Crystal; System; Method; Smallest boron–carbon internuclear separation (central atom to ligand) [angstrom]; Longest B–C distance from the central atom to a ligand [angstrom]; C–B–C valence angle [deg]; Lowest value of ∠C–B–Cp [deg]; Widest angle at boron between carbon and a cyclopentadienyl ring centroid [deg]
gaseous BCpMe2⁺; doublet, cation of: (cyclopentadienyl)dimethylborane; ωB97X-D3(BJ); 1.554; 3.573; 125; 109; 122